Relaxed structures from a DFT study of the reaction HCl* → Cl* + H* on Si-terminated NbSi2(10-12) precovered with 5.2 Cl per nm²

They can include metastable forms and reference structures, such as a clean host or a free molecule. Learned potentials proposed many of the starting structures, and made any amorphous part.

A slab (Cl8Nb27Si60), relaxed in rev-vdW-DF2 with the first 45 atoms held:
95
Lattice="14.3393 0 0 -4.658 10.7008 0 0 0 25" pbc="T T F"
Si 10.837 1.617 6
Si 6.56 2.243 6.037
Si -0.275 5.184 6
Si 9.787 5.81 6.037
Si 2.952 8.751 6
Si -1.325 9.377 6.037
Si 13.782 0.504 6.487
Si 2.67 4.071 6.487
Si 5.897 7.638 6.487
Nb 8.364 0.541 6.881
Si 4.105 1.081 6.863
Nb 11.592 4.108 6.881
Si 7.332 4.648 6.863
Nb 0.479 7.674 6.881
Si 10.559 8.215 6.863
Nb 0.284 2.986 7.313
Nb 3.511 6.553 7.313
Nb 6.738 10.12 7.313
Nb 1.702 0.082 7.744
Nb 4.929 3.648 7.744
Nb 8.156 7.215 7.744
Si 9.119 3.031 7.763
Si -1.993 6.598 7.763
Si 1.234 10.165 7.763
Si 12.238 1.901 8.138
Si 1.126 5.468 8.138
Si 4.353 9.035 8.138
Si 6.803 2.023 8.588
Si 2.526 2.649 8.626
Si 10.03 5.59 8.588
Si 5.753 6.216 8.626
Si -1.082 9.157 8.588
Si 8.981 9.783 8.626
Si 9.748 0.911 9.076
Si -1.364 4.478 9.076
Si 1.863 8.045 9.076
Nb 4.331 0.947 9.47
Si 0.071 1.487 9.451
Nb 7.558 4.514 9.47
Si 3.298 5.054 9.451
Nb 10.785 8.081 9.47
Si 6.525 8.621 9.451
Nb 10.589 3.393 9.901
Nb -0.523 6.96 9.901
Nb 2.704 10.526 9.901
Nb 12.008 0.494 10.286
Si 5.093 3.434 10.326
Nb 0.9 4.07 10.29
Si 8.325 7.004 10.325
Nb 4.127 7.635 10.287
Si -2.787 10.568 10.324
Si 8.218 2.297 10.701
Si 11.453 5.857 10.707
Si 0.337 9.433 10.7
Si 12.831 3.058 11.136
Si 1.726 6.636 11.14
Si 4.954 10.203 11.139
Si 2.691 2.417 11.245
Si 5.919 5.985 11.242
Si 9.149 9.553 11.245
Si 5.725 1.322 11.75
Si 8.945 4.891 11.736
Si -2.155 8.458 11.743
Nb 0.274 1.384 12.004
Nb 3.499 4.955 11.996
Nb 6.725 8.523 11.999
Si 10.476 1.857 12.176
Si -0.627 5.415 12.18
Si 2.585 8.978 12.169
Nb 3.358 0.215 12.437
Nb 6.579 3.785 12.434
Nb 9.809 7.352 12.438
Nb 7.997 0.806 12.827
Nb 0.117 7.947 12.823
Si 12.234 0.285 12.916
Si 1.173 3.896 12.911
Nb 11.198 4.4 12.868
Si 4.378 7.465 12.905
Si 4.218 2.77 13.123
Si 7.441 6.34 13.128
Si -3.655 9.9 13.123
Si 13.067 2.788 13.548
Si 8.894 3.101 13.492
Si -2.19 6.694 13.493
Si 1.034 10.24 13.495
Si 2.096 6.45 13.741
Si 5.242 9.934 13.74
Cl 3.399 1.567 14.767
Cl 6.58 5.145 14.754
Cl 9.841 8.704 14.765
Cl 6.779 0.406 15.161
Cl 9.919 4.06 15.158
Cl -1.103 7.568 15.16
Cl 2.416 5.994 15.781
Cl 5.585 9.495 15.782
